With revPBE+D3(BJ), we obtain for Hg2PCl (R3m) a DOS near E_F (about ±0.2 eV) of 0.152 states/eV per atom and a Fermi velocity averaged over the Fermi surface of 3.421 10⁵ m/s.

Calculations on CrNbSe4 (P-6m2) with rev-vdW-DF2 (remark: doubtful) yield a DOS near E_F (about ±0.2 eV) of 0.534 states/eV per atom.

With LDA, we obtain for AlSb (Cmcm) a DOS near E_F (about ±0.2 eV) of 0.397 states/eV per atom.

Calculations on cubic HfH2 with r²SCAN (remark: doubtful: the average over energy may be far from the value at the Fermi level itself, and can even change the other way) yield a DOS near E_F (about ±0.2 eV) of 0.385 states/eV per atom.